Calculated properties

perovskite SrTiO3 with 1 Sc and 1 Ta both substituting for Ti per 8 formula units, stress-free P1 structure, lowest-energy arrangement identified | DFT-PBEsol (remark: not checked against measurements; functionals give different space groups) | lowest Γ-point optical phonon frequency (40-atom cell, no LO-TO splitting) 38 1/cm | highest long-wavelength optical phonon frequency (40-atom cell, no longitudinal-transverse splitting) 849 1/cm
InCu4Y (F-43m, No. 216), r2SCAN-relaxed structure | PBEsol + Boltzmann transport with a constant relaxation time (remark: the same calculation in r2SCAN missed its lab check on Hall coefficients for a constant mean free path; its Fermi surface is small, so slight doping could change this greatly) | ordinary R_H at 295 K (low-field limit, negative if electron-like) -263 ×10⁻¹⁰ m³/C
gas-phase reaction HfCl3(OtBu) → HfCl3(OH) + Me2C=CH2 | ωB97M(2)//PBE0-D3(BJ) (remark: not checked against measurements) | enthalpy of activation at 298 K (one step) 205.9 kJ/mol
gaseous MoCp2(NH2)2⁻, doublet, anion of: diamidobis(cyclopentadienyl)molybdenum | r2SCAN-D4//ωB97X-D3(BJ) (remark: a ground state's spin is unsure) | electronic energy difference E(quartet) − E(doublet) 0.08 eV
SiI* + H* → HI* + Si* on Mo5Si3 (110), Si-terminated surface | RPBE//rev-vdW-DF2 (remark: not checked against measurements) | reaction energy at infinite separation of the adsorbed species 1.75 eV
H3O⁺-assisted cleavage of the Si–N bond of Si(NH2)3-NHSiH3 (a Si3N4 model cluster) by H3PO4 in water, associative reaction path, 1 M etchant as a preformed complex, 3 added explicit waters | r2SCAN-D4/SMD//B3LYP-D4 (remark: this method missed its lab check) | G(product complex) − G(separated reactants) at 25 °C -137.8 kJ/mol
Be-for-B substitution in a suspended h-BN monolayer | rev-vdW-DF2 (remark: depends on the cell's size; the conduction band edge is a weakly bound state; such values missed their lab check) | transition level ε(1+/0) measured down from the CBM 4.84 eV
Si dangling bond (three C back bonds) near the interface of SiO2 with the polar faces of 4H-SiC, 0.8 Å into the 4H-SiC from interface 1, the Si face, (0001), of 4H-SiC against SiO2, total charge 0, reaction: Si-Cl + H2O → Si-OH + HCl | RPBE + transition-state theory with a kT/h prefactor (remark: one path at one site in one model; an end point may not be fully relaxed; not checked against measurements) | base-10 logarithm of the zero-point-corrected forward rate in s⁻¹ at 125 °C -6.9 | base-10 logarithm of the zero-point-corrected forward rate in s⁻¹ at 400 °C 1.4
electron-induced heterolytic cleavage GeOCl → GeCl⁺ + O⁻ in the gas phase | B2GP-PLYP-D3(BJ)//ωB97X-D3(BJ) (remark: not checked against measurements) | thermochemical reaction threshold ΔE(0 K) 9.83 eV
ZrO2 (polar orthorhombic Pca2₁) doped with Zn on 6.25% of the cation sublattice and charge-balanced by vacancies on 3.12% of O sites, zero stress, single Zr30Zn2O62 SQS, lowest-energy unconstrained switching path found, 32 f.u. reversed | r2SCAN+rVV10 (remark: not checked against measurements) | energy barrier to polarisation reversal, ΔE_b 7.8 meV per formula unit
gaseous In(O2CH)3, name: tris(formato)indium | ωB97M-V//ωB97X-D3(BJ) | E(cation//rearranged cation) − E(cation//neutral) -1.11 eV
amorphous 1:3:2 indium-gallium-zinc oxide, O atom (bonded to 1 In and 2 Ga; to 2 In and 2 Ga without the defect; 2.80 Å from the defect) at interstitial H (charge -1; as H on metal; nearest metals In at 1.7 Å, Zn at 1.9 Å, Ga at 2.3 Å, Ga at 2.9 Å and In at 3.3 Å) | LAK on r2SCAN geometries (remark: such values missed their lab check; a learned potential made the glass; usually not the lowest form at this charge) | ¹⁷O quadrupolar coupling constant C_Q 5.23 MHz
two-atom system of uncharged Ne and Cd in free space, Φ = V/V_C, with V_C the bare-nucleus Coulomb repulsion, lowest electronic state found | scalar-relativistic r2SCAN (remark: not checked against measurements) | ratio of the interatomic potential to the unscreened nuclear Coulomb repulsion at 1.8 Å 0.000761 | ratio of the interatomic potential to the unscreened nuclear Coulomb repulsion at 2 Å 0.000410 | ratio of the interatomic potential to the unscreened nuclear Coulomb repulsion at 2.2 Å 0.000228 | ratio of the interatomic potential to the unscreened nuclear Coulomb repulsion at 2.4 Å 0.000128 | ratio of the interatomic potential to the unscreened nuclear Coulomb repulsion at 2.6 Å 7.12e-05 | ratio of the interatomic potential to the unscreened nuclear Coulomb repulsion at 2.8 Å 3.82e-05
α-quartz SiO2, F(i)-F(i) complex, charge -1, spin 1/2, about C1 symmetry, nucleus: F with 1 Si at 1.66 Å, part of the defect, 3.49 Å from the atom with the most spin | DFT-HSE06 (remark: this charge is never the stable one; HSE06, which gave the structure, may spread the hole too far; in a test radical the isotropic part was over 25% off the all-electron value) | isotropic ¹⁹F hyperfine coupling constant 1.49 MHz | anisotropic hf coupling A_aniso of ¹⁹F (A∥ = A_iso + 2A_aniso) 20.2 MHz
monoclinic HfO2 (P2_1/c, No. 14), Fe(i) defect | DFT-HSE06 (remark: a lower state may be missing; this method missed its lab check on levels) | FWHM at room temperature of the luminescence from hole capture by a centre of charge +1 0.63 eV
amorphous In-Zn oxide (In:Zn = 1:1), 12 non-hydroxyl O atoms (those within 4 Å of the defect) at interstitial H (charge -1; as a hydroxyl; nearest metals Zn at 2.0 Å, In at 2.4 Å, In at 2.7 Å, In at 2.7 Å and In at 3.0 Å) | DFT-r2SCAN (remark: not checked against measurements; a learned potential made the glass; metals trap two of the electrons, and in HSE06 such forms are almost never as stable as charge +1; without the cell's charged background, about 0.2 eV higher per unit of positive charge) | mean initial-state O 1s core-level shift (CLS) in binding energy vs. the same atoms without the defect -0.07 eV
near-interface oxygen vacancy in the a-HfO2/a-In2O3 stack with 2 Al substituted for 2 Hf next to the vacancy, 1.0 Å from interface 1 on the amorphous HfO2 side | DFT-HSE06 (remark: one site in one model; a lower structure may be missing; a hybrid's energy for a metal is a doubtful reference; not checked against measurements) | passivation reaction energy (negative if exothermic) exchanging atoms with fcc Al and hcp Hf (Fermi level at mid-gap of amorphous In2O3) 6.60 eV
decomposition of adsorbed Co(CO)(NO) to adsorbed Co(CO) and adsorbed NO on Co/Si-terminated CoSi(100) | harmonic transition-state theory on optB88-vdW//rev-vdW-DF2 (remark: the same calculation in rev-vdW-DF2 missed its lab check on barriers; an earlier saddle may be higher) | log10 k_fwd (s⁻¹) at 200 °C 5.0 | log10 k_fwd (s⁻¹) at 300 °C 6.3 | log10 k_fwd (s⁻¹) at 400 °C 7.3 | lg(k_rev/s⁻¹) at 300 °C, site-normalised, unit coverages 10.9
reaction CuO(Cp)* → Cu(Cp)* + O* on Cu(111) | rev-vdW-DF2 (remark: this method missed its lab check; the saddle has no imaginary mode on a rigid slab) | activation energy from the adsorbed reactant 0.29 eV
amorphous 1:1:2 indium-gallium-zinc oxide, Zn atom (bonded to 4 O; 3.83 Å from the defect) at an O vacancy holding two H (charge 0; as two H on metals; the missing O was bonded to 1 In, 1 Ga and 2 Zn; nearest metals In at 1.9 Å, Zn at 2.4 Å, Zn at 2.4 Å, Ga at 2.7 Å and Zn at 3.4 Å) | HSE06 on r2SCAN geometries (remark: such values missed their lab check; a learned potential made the glass; includes a lasting rearrangement of the glass) | ⁶⁷Zn quadrupolar coupling constant C_Q -13.8 MHz
CdPt2Sr2 (Immm, No. 71), relaxed using the r2SCAN functional, a the shortest axis and c the longest | r2SCAN with spin–orbit coupling | v_F (Fermi-surface average) 6.56 ×10⁵ m/s
two-atom system of uncharged Si and Ba in free space, most stable electronic state found, E = 0 for the dissociated atoms | scalar-relativistic r2SCAN (remark: not checked against measurements) | interaction energy at a separation of 2 Å 1.239 eV | interaction energy at a separation of 2.2 Å -0.510 eV | interaction energy at a separation of 2.4 Å -1.459 eV
substitutional S on Al sites at the (101)[010] symmetric tilt grain boundary of θ-phase CuAl2, 1 solute atom per 0.92 nm² | RPBE (remark: not checked against measurements; a lower structure of the clean boundary exists) | Rice-Wang ΔW_sep per solute, most favorable free-surface site on either side of the fracture (< 0 embrittling) -0.79 eV
bare (100) face of TiN, reaction Mo(PhEt)2 → Mo(PhEt)* + PhEt* (Mo(PhEt)2 = bis(ethylbenzene)molybdenum) at a full inhibitor layer of 3-hexyne (bound by hexyne → C6H9* + ½ H2; 2.8 per nm²), less one molecule per cell,, 1.78 nm² periodic slab, gas held at 10 Pa | transition-state theory on optB88-vdW//r2SCAN+rVV10 (remark: not checked against measurements; a by-product's leaving isn't counted; a structure isn't fully relaxed; from a constrained structure, not a true saddle; other bonds change too; the inhibitors move aside, over an unknown barrier; with estimated vibrations) | base-10 logarithm of the per-site net rate in s⁻¹ at 150 °C, assuming no competing reactions -7.7 | base-10 logarithm of the per-site net rate in s⁻¹ at 250 °C, assuming no competing reactions -6.6 | base-10 logarithm of the per-site net rate in s⁻¹ at 350 °C, assuming no competing reactions -5.8
amorphous 2:1:1 indium-gallium-zinc oxide, O atom (bonded to 1 In, 1 Ga and 2 Zn; 3.15 Å from the defect) at an O vacancy holding one H (charge -1; as H on metal; the missing O was bonded to 1 In, 1 Ga and 1 Zn; nearest metals Zn at 1.9 Å, In at 2.2 Å, Ga at 2.4 Å, Ga at 3.0 Å and Ga at 3.4 Å) | DFT-r2SCAN (remark: such values missed their lab check; a learned potential made the glass; metals trap two of the electrons, and in HSE06 such forms are almost never as stable as charge +1; includes a lasting rearrangement of the glass) | ¹⁷O quadrupolar coupling constant C_Q -2.56 MHz | EFG tensor asymmetry 0.70
two-atom system of uncharged Sc and La in free space, most stable electronic state found, E = 0 for the dissociated atoms | scalar-relativistic r2SCAN (remark: not checked against measurements; r2SCAN's free La atom has a configuration that isn't the lowest in CCSD(T)) | interaction energy at a separation of 1 Å 168.6 eV | interaction energy at a separation of 1.1 Å 109.9 eV | interaction energy at a separation of 1.2 Å 73.07 eV | interaction energy at a separation of 1.3 Å 48.86 eV | interaction energy at a separation of 1.4 Å 32.35 eV | interaction energy at a separation of 1.5 Å 21.23 eV
NiAl (110) surface, no adsorbates, etch step SF6(g) → 2 F (each on 1 Al) + SF4 (on 1 Ni), where the SF4 is held only through its F, with no bond from its S to the surface (SF6 breaking its S-F bond), 0.92 nm^2 surface supercell | r2SCAN+rVV10 (remark: a structure isn't fully relaxed) | change in zero-point energy from the adsorbed state to the transition state -0.10 eV | ZPE correction to the transition-state energy (vs. separated reactants) -0.10 eV
gas-phase dissociation TiCl3(NEt2)⁺ → TiCl3 + NEt2⁺ (rearranged) | ωB97M-V//ωB97X-D3(BJ) (remark: not checked against measurements; the ion is at best metastable) | E_diss at 0 K -0.56 eV
hydrogenated amorphous SiCN with 39 atomic percent hydrogen (simulated as Si36N22C28H54), reaction Si-C + HCl → Si-Cl + H-C of one molecule with one Si-C bond, at one 1.89 Å bond picked for a low transition state and for a low product, with the attacked Si bonded to 1 H, 1 N and 2 C, and the leaving C to 1 H and 3 Si at angles of 90°, 110° and 146° to the bond, in the product | r2SCAN+rVV10 (remark: the glass is a bond-switching model) | Bader atomic charge Q of the attacked silicon centre 2.86 e | net Bader charge on the departing C -1.41 e | Bader effective charge of the Cl atom originating from the molecule -0.78 e | atoms-in-molecules (AIM) net charge of the transferred hydrogen 0.01 e
W(110) (clean surface), reaction SiMe3(OMe) → SiMe3* + OMe* (SiMe3(OMe) = methoxytrimethylsilane), 1.13 nm² periodic slab, gas held at 10 Pa | transition-state theory on optB88-vdW//r2SCAN+rVV10 (remark: r2SCAN+rVV10 missed its lab check on sticking probabilities; with estimated vibrations) | log10 of the forward rate constant from the adsorbed state (s⁻¹) at 250 °C 5.4
an adlayer of atomic O on Al/Co-terminated CoAl(110), 0.91 nm² cell | rev-vdW-DF2 (remark: not checked against measurements; the surface itself rearranges; at best metastable in rev-vdW-DF2; the program warned about an electronic state; may be far too high, as forms that rebuild the surface were set aside) | average formation energy per adsorbate at a coverage of 15.4 nm⁻², relative to gas-phase O2 -3.19 eV
Si(111) slab with every first-layer Si singly terminated by H, surface Si atom (bonded to 2 Si, and to 2 Cl of the adsorbate; 0.7 Å above the adsorbate-free surface's top heavy atom) beside reacted Cl2 (split into 2 × Cl (on Si)), surface coverage 0.87 nm⁻² | r2SCAN+rVV10 (remark: other products may be lower) | bond distance R(Si–Si) 2.38 angstrom | shortest Si–Cl_ads bond distance 2.09 angstrom | longest Si–Cl bond length to the adsorbate 2.11 angstrom